Calculated properties

1. ilmenite-type manganese metastannate in R-3: r2SCAN+U wavenumber shift per unit pressure of the highest-lying mode 4.7 cm-1/GPa, Gruneisen parameter of the highest phonon mode 1.18, smallest Gruneisen parameter of phonon modes at 50 cm-1 and above 0.54, modulus of volume elasticity 155 GPa [observed: MnSnO3 (perovskite, Pnma): bulk modulus 196 GPa (powder, isothermal, high-pressure phase, extrapolated to zero pressure, K' assumed 4, diamond anvil cell XRD)]
2. N8 Si1 Ti7 in Fm-3m, Si 2p core electrons, reference: silicon, in space group 227: r²SCAN electron binding energy with the Fermi level taken as zero 101.41 eV, core-level ΔEb 2.62 eV, initial-state BE shift 3.33 eV, core-hole screening contribution to the binding energy shift -0.71 eV
3. pyrite-type MgTe2 in Pa-3, electrons: HSE06+SOC Seebeck coefficient at 300 K and a carrier concentration of 1e+18 cm⁻³ -431 μV K⁻¹, Seebeck coefficient at 300 K and a carrier concentration of 1e+19 cm⁻³ -247 μV K⁻¹, Seebeck coefficient at 300 K and a carrier concentration of 1e+20 cm⁻³ -150 μV K⁻¹, Seebeck coefficient at 300 K and a carrier concentration of 1e+21 cm⁻³ -57 μV K⁻¹
4. Mn1 O6 Te1 Ti1 in P-31c, temp. 600 K: r2SCAN+U median phonon MFP for thermal transport 10 nm, median group velocity of heat-carrying phonons 3.2 km/s, median phonon lifetime (heat-carrying modes) 3.3 ps
5. Ba2 La2 O12 W2 Zn1 in R-3, temp. 300 K: r²SCAN cutoff frequency for 50% of the phonon heat transport in 100 nm grains 53 cm⁻¹, cutoff frequency for 90% of the phonon heat transport in 100 nm grains 277 cm⁻¹
6. Al5 Si1 in Cmmm: r²SCAN phonon energy at which the cumulative resistivity at 77 K reaches 50% of its total 18 meV
7. LaTiO2N in P21: r²SCAN spontaneous polarization 17.2 μC cm⁻², upper bound on the polarization switching barrier 39.3 meV per atom, potential-well depth of the polar phase (upper limit) 39.3 meV per atom, intrinsic coercive field Ec (upper bound) 45.8 MV/cm, E_nonpolar − E_polar 39.3 meV per atom
8. Sc2Mg2Ag in I4/mmm: r²SCAN resistivity at 300 K with current parallel to a 27 μΩ-cm, resistivity ρc at T = 300 K 44 μΩ-cm